r2SCAN run on BaAgZnGa2 (I-4m2) finished: states at the Fermi level per eV per atom of its element (Ba 5d) = 0.77, states at the Fermi level per eV per atom of its element (Ag 4d) = 0.069, states at the Fermi level per eV per atom of its element (Zn 3d) = 0.011, states at the Fermi level per eV per atom of its element (Ga 4s) = 0.054, states at the Fermi level per eV per atom of its element (Ga 4p) = 0.72
r2SCAN run on Ca2Rh2Ge (Fdd2) finished: states at the Fermi level per eV per atom of its element (Ca 3d) = 0.18, states at the Fermi level per eV per atom of its element (Rh 4d) = 0.38, states at the Fermi level per eV per atom of its element (Ge 4s) = 0.037, states at the Fermi level per eV per atom of its element (Ge 4p) = 0.46
r2SCAN run on ScMgAl (P63/mmc) finished: states at the Fermi level per eV per atom of its element (Sc 3d) = 1.33, states at the Fermi level per eV per atom of its element (Al 3p) = 0.54
r2SCAN+rVV10 run on Ga2BiAs (R3m) finished: states at the Fermi level per eV per atom of its element (Ga 4s) = 0.018, states at the Fermi level per eV per atom of its element (Ga 4p) = 0.031, states at the Fermi level per eV per atom of its element (Bi 6s) = 0.001, states at the Fermi level per eV per atom of its element (Bi 6p) = 0.10, states at the Fermi level per eV per atom of its element (As 4s) = 0.016, states at the Fermi level per eV per atom of its element (As 4p) = 0.037
r2SCAN run on LaPdPtIn (R3m) finished: states at the Fermi level per eV per atom of its element (La 5d) = 0.62, states at the Fermi level per eV per atom of its element (La 4f) = 0.085, states at the Fermi level per eV per atom of its element (Pd 4d) = 0.16, states at the Fermi level per eV per atom of its element (Pt 5d) = 0.21, states at the Fermi level per eV per atom of its element (In 5s) = 0.040, states at the Fermi level per eV per atom of its element (In 5p) = 0.62
r2SCAN run on LiPdAu2O4 (C2/m) finished: states at the Fermi level per eV per atom of its element (Pd 4d) = 0.24, states at the Fermi level per eV per atom of its element (Au 5d) = 0.58, states at the Fermi level per eV per atom of its element (O 2p) = 0.34
r2SCAN run on ScPd5Pt6 (Immm) finished: states at the Fermi level per eV per atom of its element (Sc 3d) = 0.16, states at the Fermi level per eV per atom of its element (Pd 4d) = 1.28, states at the Fermi level per eV per atom of its element (Pt 5d) = 1.34
r2SCAN run on Ba2Mg2Pd (C2/c) finished: states at the Fermi level per eV per atom of its element (Ba 5d) = 1.11, states at the Fermi level per eV per atom of its element (Pd 4d) = 0.12
r2SCAN run on Ti4NiBi2 (I4/mcm) finished: states at the Fermi level per eV per atom of its element (Ti 3d) = 0.58, states at the Fermi level per eV per atom of its element (Ni 3d) = 0.28, states at the Fermi level per eV per atom of its element (Bi 6s) = 0.004, states at the Fermi level per eV per atom of its element (Bi 6p) = 0.057
r2SCAN run on Li2MgSbS4 (Imma) finished: states at the Fermi level per eV per atom of its element (Sb 5s) = 0.47, states at the Fermi level per eV per atom of its element (Sb 5p) = 0.026, states at the Fermi level per eV per atom of its element (S 3p) = 0.34
r2SCAN run on V2Ni9Pd (P4/mmm) finished: states at the Fermi level per eV per atom of its element (V 3d) = 0.56, states at the Fermi level per eV per atom of its element (Ni 3d) = 0.39, states at the Fermi level per eV per atom of its element (Pd 4d) = 0.56
r2SCAN run on L12 triuranium silicide finished: states at the Fermi level per eV per atom of its element (U 6d) = 0.36, states at the Fermi level per eV per atom of its element (U 5f) = 1.76, states at the Fermi level per eV per atom of its element (Si 3p) = 0.12
r2SCAN run on Ca3Ge2Si2 (Immm) finished: states at the Fermi level per eV per atom of its element (Ca 3d) = 0.50, states at the Fermi level per eV per atom of its element (Ge 4s) = 0.034, states at the Fermi level per eV per atom of its element (Ge 4p) = 0.25, states at the Fermi level per eV per atom of its element (Si 3p) = 0.35
r2SCAN run on Hf2MnRu (P4/mmm) finished: states at the Fermi level per eV per atom of its element (Hf 5d) = 0.50, states at the Fermi level per eV per atom of its element (Mn 3d) = 0.94, states at the Fermi level per eV per atom of its element (Ru 4d) = 0.34
r2SCAN run on Ti3Pt2Ga2 (C2/m) finished: states at the Fermi level per eV per atom of its element (Ti 3d) = 0.62, states at the Fermi level per eV per atom of its element (Pt 5d) = 0.19, states at the Fermi level per eV per atom of its element (Ga 4s) = 0.007, states at the Fermi level per eV per atom of its element (Ga 4p) = 0.16
r2SCAN run on Pt3Cu2In (Cmmm) finished: states at the Fermi level per eV per atom of its element (Pt 5d) = 0.30, states at the Fermi level per eV per atom of its element (Cu 3d) = 0.18, states at the Fermi level per eV per atom of its element (In 5s) = 0.052, states at the Fermi level per eV per atom of its element (In 5p) = 0.21